DFT results

Compound, Symmetry, System, experiment, Method, Result
VAlO₃ (vanadium aluminum oxide), P6₃/mmc, ↑↑ spin arrangement, -, PBEsol, highest spin moment of any atom 1.851 μ_B; electronic density of states near the Fermi level (within about 0.4 eV) 0.532 states/eV per atom; spin polarisation near the Fermi level 99.94 %
Co2Pd6Ni, Fmmm, -0.75% biaxial strain in the (001) plane, -, MACE-MPA-0 (machine-learned potential), E_strain 1.061 meV atom⁻¹; ⟨σ∥⟩ (tension positive) -1.642 GPa
Ru2CuNiAl4, P4mm, -, -, r2SCAN+rVV10, electronic density of states near the Fermi level (within about 0.2 eV) 0.430 states/eV per atom
LuSeO₃F, P1̄, (001)-plane biaxial strain: -0.5%, -, PBEsol, cell volume per atom 15.4 Å^3/atom
GeSb₂Te₄, I4̄m2, -, -, rev-vdW-DF2, cell volume per atom 31.8 Å^3/atom
CeBiTe (cerium bismuth telluride), P4/nmm, in the unit cell of LaBiTe, -, PBEsol, mean nearest-neighbor separation 3.217 Å; average of the 9 shortest interatomic distances from the Ce site 3.365 Å
AlB2-type MnB2, P6/mmm, +1.12% shear strain between [1-100] and [0001], "unstrained MnB2 (P6/mmm): saturation moment per atom 0.19 μB (per Mn atom, corrected for Mn3B4 impurity)", HSE06, net magnetic moment μ 0.00 μB/atom
Cu₂TiTe₃ (copper titanium telluride), P2₁/m, -, -, HSE06+D3(BJ), computed VBM–CBM gap 0.22 eV